At the r2SCAN level, Sr3ScCrO6 [R-3c, rhombohedral] (face: (0 1 2)) shows an area fraction of {012} facets in the Wulff shape of 0.0 %.